Calculated properties

Crystal; Space group; Functional; V/N [Å3/atom]
InAuZrTe₃; P2₁/m; PBEsol; 27.6